Simulation summary

reaction Mo(C6H6)2* → Mo(C6H6)* + C6H6* on Si-terminated tetragonal MoSi2(112) precovered with 1.2 C6H6 per nm², slab area 1.65 × 10⁻¹⁴ cm² per cell
functional: harmonic transition-state theory on optB88-vdW//rev-vdW-DF2
remark: the same calculation in rev-vdW-DF2 missed its lab check on clean surfaces' barriers; an adsorbed state may be short-lived; the path may rise further; only an estimate, as no saddle converged; may be too fast, as any rise to the separated fragments isn't counted
log10 of the forward rate constant in s⁻¹ (200 °C): 11.4
log10 of the forward rate constant in s⁻¹ (300 °C): 11.5
log10 of the forward rate constant in s⁻¹ (400 °C): 11.6

Ru(0001), with a quarter layer of O in hcp hollows (2×2), band of the bend of CH bonded to two C and Ru (the 6th highest in wavenumber of 7 such; 4 modes per cell) at the reacting site after the step RuCp2 → Ru(C5H5)* + C5H5*, computational cell 1.0 nm² in area
functional: r2SCAN+rVV10
remark: such values missed their lab check in r2SCAN+rVV10; the product may have lower forms
harmonic wavenumber (intensity-weighted mean): 900 cm-1